Computed values

Task: estimate the DFT (PBEsol) result for InGaNAs (Pmc21).
Answer: mean distance from Ga to its 2 nearest neighbours 2.036 Å